DFT results

- IrCuGa₂ (space group Cmme), (111)-oriented surface: r²SCAN E_vac − E_F 4.44 eV